DFT results

Cs₃RbAu₂H₆ (P3̄m1) by r2SCAN+rVV10 shifted to the HSE06 gap → no(589 nm) 2.04, c-axis refractive index at 589 nm 1.91
SrTe2 (C2/c) by r2SCAN+rVV10 shifted to the HSE06 gap → refractive index n along [100] at λ = 589 nm 1.10, refractive index at 589 nm for light polarized along b 1.72, refractive index at 589 nm normal to the ab plane 2.41
Sr₂Hf₇O₁₆ (R3̄) by r2SCAN shifted to the HSE06 gap → no(589 nm) 2.02, c-axis refractive index at 589 nm 2.05
Tl₂ZnSe₄ (I4̄) by r2SCAN+rVV10 shifted to the HSE06 gap → no(589 nm) 3.78, c-axis refractive index at 589 nm 3.51
PuSnBr₆ (C2/m) by r2SCAN+rVV10 shifted to the HSE06 gap → refractive index n for 589 nm light polarised at 5° to the c axis 2.11, refractive index at 589 nm for light polarized along b 2.18, n (λ = 589 nm, E nearly ⊥ bc) 2.21
BaAg₂SiSe₂S₂ (C2) by r2SCAN+rVV10 shifted to the HSE06 gap → refractive index at 589 nm for light polarized along b 2.53, n (λ = 589 nm, E nearly ⊥ bc) 2.67, refractive index n for 589 nm light polarised at 5° to the c axis 2.70
GdNbO4 (C2/c) by r2SCAN shifted to the HSE06 gap → refractive index at 589 nm for light polarized along b 2.12, n (λ = 589 nm, E nearly ⊥ bc) 2.15, refractive index n for 589 nm light polarised at 8° to the c axis 2.23
Sr₄BiO(PO₄)₃ (P2₁/m) by r2SCAN shifted to the HSE06 gap → refractive index at 589 nm for light polarized along b 1.75, n (λ = 589 nm, E at 28° to a) 1.77, refractive index n for 589 nm light polarised at 58° to the c axis 1.79
K₃LaU₂Te₆ (C2/m) by r2SCAN+rVV10 shifted to the HSE06 gap → refractive index at 589 nm for light polarized at 39° to b 2.39, refractive index n for 589 nm light polarised at 41° to the c axis 2.42, refractive index n for 589 nm light polarised at 51° to the c axis 2.44
Y₂NiPtO₆ (P2₁/c) by r2SCAN+U shifted to the HSE06 gap → refractive index n for 589 nm light polarised at 45° to the c axis 2.29, n (λ = 589 nm, E at 10° to a) 2.32, refractive index at 589 nm for light polarized along b 2.36
CuMgF₆ (P312) by r2SCAN shifted to the HSE06 gap → no(589 nm) 2.37, c-axis refractive index at 589 nm 2.00
Cs₄As₂S₅ (Cm) by r2SCAN+rVV10 shifted to the HSE06 gap → n (λ = 589 nm, E at 10° to a) 1.94, refractive index at 589 nm for light polarized along b 2.12, index of refraction at 589 nm almost perpendicular to the ab-plane 2.15
NaAg₂Br₂Cl (Cmc2₁) by r2SCAN+rVV10 shifted to the HSE06 gap → refractive index n along [100] at λ = 589 nm 1.82, refractive index at 589 nm for light polarized along b 1.85, c-axis refractive index at 589 nm 1.85
MgZn₂Br₆ (C2/c) by r2SCAN+rVV10 shifted to the HSE06 gap → n (λ = 589 nm, E nearly ⊥ bc) 1.94, refractive index at 589 nm for light polarized along b 1.95, refractive index n for 589 nm light polarised at 10° to the c axis 1.95
C5H3CuIN3S (P21/c) by r2SCAN+rVV10 shifted to the HSE06 gap → n (λ = 589 nm, E at 50° to a) 1.80, refractive index at 589 nm for light polarized along b 2.07, refractive index n for 589 nm light polarised at 34° to the c axis 2.35
ZrSn₂Se₄ (Pbam) by r2SCAN+rVV10 shifted to the HSE06 gap → refractive index n along [100] at λ = 589 nm 3.93, refractive index at 589 nm for light polarized along b 3.85, c-axis refractive index at 589 nm 5.08
FeGa₂Se₄ (P4̄2m) by r2SCAN shifted to the HSE06 gap → no(589 nm) 2.91, c-axis refractive index at 589 nm 2.94
SnO (Pbcm) by r2SCAN+rVV10 shifted to the HSE06 gap → refractive index n along [100] at λ = 589 nm 2.68, refractive index at 589 nm for light polarized along b 2.83, c-axis refractive index at 589 nm 2.89 [lab value: SnO (P4/nmm): refractive index = 2.78 (at 589 nm)]
CoFeBr6 (C2/m) by r2SCAN+U+rVV10 shifted to the HSE06 gap → refractive index n for 589 nm light polarised at 12° to the c axis 2.28, refractive index at 589 nm for light polarized along b 2.64, n (λ = 589 nm, E at 12° to a) 2.78
Cu2CdGeTe3Se (Cm) by r2SCAN+rVV10 shifted to the HSE06 gap → refractive index n for 589 nm light polarised at 21° to the c axis 3.08, n (λ = 589 nm, E at 15° to a) 3.06, refractive index at 589 nm for light polarized along b 3.12
Sr₄PSe₂Br (P2/m) by r2SCAN+rVV10 shifted to the HSE06 gap → refractive index at 589 nm for light polarized along b 2.47, refractive index n for 589 nm light polarised at 38° to the c axis 2.51, n (λ = 589 nm, E at 19° to a) 2.61
Bi2NiPdO6 (P21/c) by r2SCAN+U shifted to the HSE06 gap → index of refraction at 589 nm almost perpendicular to the ab-plane 3.33, refractive index at 589 nm for light polarized along b 3.45, n (λ = 589 nm, E at 6° to a) 3.71
Pr₃UO₆Cl₃ (P6₃/m) by r2SCAN shifted to the HSE06 gap → no(589 nm) 2.14, c-axis refractive index at 589 nm 2.19
Ba₃CeS₇ (Imm2) by r2SCAN+rVV10 shifted to the HSE06 gap → refractive index n along [100] at λ = 589 nm 2.82, refractive index at 589 nm for light polarized along b 2.87, c-axis refractive index at 589 nm 2.86